Calculated properties

Ti4CuAl (P4/mmm) by EAM (force field) -> GH 24.97 GPa, Hill Young's modulus EH 67.78 GPa, C11 100.1 GPa, C12 55.99 GPa, C13 78.40 GPa, C33 94.67 GPa
CsKReBr6 (F-43m) by PET-OMat-S (machine-learned potential) (remark: not the ground state) -> GH 3.44 GPa, Hill Young's modulus EH 9.07 GPa, C11 12.73 GPa, C12 6.22 GPa, C44 3.57 GPa, ν_VRH 0.320
KCdInCl6 (P312) by GGA-PBEsol -> GH 6.98 GPa, Hill Young's modulus EH 18.43 GPa, C11 37.92 GPa, C12 20.22 GPa, C13 11.48 GPa
Ti6C5N (C2/m) by SevenNet-0 (machine-learned potential) -> GH 154.9 GPa, Hill Young's modulus EH 391.0 GPa, ν_VRH 0.262, longitudinal acoustic velocity (polycrystalline average) 9.837 km/s, S-wave velocity of the polycrystalline material 5.585 km/s, Debye temperature from elastic constants 856.2 K